DFT results

| formula | symmetry | case | method | remark | result |
|---|---|---|---|---|---|
| reaction Ir(cod)Cp(g) + 35/2 H2(g) → Ir(s) + 13 CH4(g) | - | cod: 1,5-cyclooctadiene | RPBE//rev-vdW-DF2 | this method missed its lab check, putting depositions too far uphill | electronic energy of reaction -16.18 eV; reaction free energy ΔG(T = 200 °C, p_i = 1 bar for each gas) -11.52 eV; reaction free energy ΔG(T = 300 °C, p_i = 1 bar for each gas) -11.07 eV; reaction free energy ΔG(T = 400 °C, p_i = 1 bar for each gas) -10.56 eV |
| gas-phase dissociation SbEt⁺ → Sb + C2H5⁺ | - | - | ωB97M-V//ωB97X-D3(BJ) | not checked against measurements | dissociation energy at 0 K 2.18 eV |
| ordered Hf0.5Zr0.5O2 | #7 | Ti-on-Hf substitution, polar orthorhombic phase, Hf and Zr in alternate (001) planes, charge +1, spin 1/2, about C1 symmetry, nucleus: Ti with 7 O at 1.89 to 2.30 Å, part of the defect, 2.14 Å from the atom with the most spin | PBEsol on HSE06 geometries | transition-metal guests' couplings missed their lab check; a lower, rearranged state exists; much of the isotropic part may be the PAW potential's error; the orbital term is left out, and may be large | A_iso(⁴⁷Ti) 2.78 MHz |
| N in place of one Ta atom 3.3 Å below the N-terminated ε-TaN(10-11) surface | - | N relaxes off the site | RPBE on rescaled rev-vdW-DF2 geometries | the same calculation in rev-vdW-DF2 missed its lab check on pure metals | substitution energy of N for Ta (N referenced to gas-phase NH3 minus 3/2 H2, Ta to solid Ta) 5.83 eV |
| monoclinic ZrO2 | P21/c | Os on Zr's site, net spin 0 μB at charge -2 and 1 μB at charge -3, in a metastable form at charge -2 | HSE | a lower electronic state was found; one charge is never the lowest (negative U); such values missed their lab check | energy released on relaxing charge state -2 from the equilibrium geometry of charge state -3 to its own 0.86 eV; Huang–Rhys factor for lattice relaxation after the charge-state change -3 → -2, evaluated in charge state -2 24; energy of the effective phonon mode at charge -2, 1D configuration coordinate for the -2/-3 transition 28 meV; energy released on relaxing charge state -3 from the equilibrium geometry of charge state -2 to its own 0.96 eV; Huang–Rhys factor for lattice relaxation after the charge-state change -2 → -3, evaluated in charge state -3 23; energy of the effective phonon mode at charge -3, 1D configuration coordinate for the -2/-3 transition 34 meV |
| periodic (110) heterostructure of rutile-structured TiO2 and HfO2 | - | 3 and 1 cation planes in turn, stress-free, space group Pm | r²SCAN+rVV10 | not checked against measurements; the rutile cell can't hold a distortion that may lower it | fractional contribution of oxygen to the valence band edge 0.99; Ti contribution to the conduction band minimum 0.95 |
| surface decomposition of SiCl2CH3* to SiClCH3* + Cl* on the Si termination of tetragonal-phase MoSi2(112) | - | - | optB88-vdW//rev-vdW-DF2 | not checked against measurements | reaction energy E_rxn, non-interacting separate adsorbates -0.22 eV |
| bare, unpassivated (10-10) AlN | - | C atom (bonded to H and 2 C; one of 3 alike) of intact adsorbed RuCp2, coverage 1.08 per nm² | PBEsol ΔSCF on r²SCAN+rVV10 geometries | its lab check passed, but had no case like this; partly dissociated, with a bond stretched by over 18% | C 1s core-level binding energy (CLBE, from the surface's pre-adsorption vacuum level, aligned to one measured peak) 289.69 eV |